| Compound | Case | Functional | Remark | Longest Mo-O bond length within the adsorbate [Å] |
|---|---|---|---|---|
| MoO₂Br₂ bound to the silicon-terminated (101̄1) face of hexagonal-phase MoSi₂ | - | rev-vdW-DF2 | - | 1.96 |
| MoO₂I₂ on Al-precovered Mo(321) (5.4 Al/nm²) | slab cell with a surface area of 1.11 nm² | rev-vdW-DF2 | it may split as it lands | 2.11 |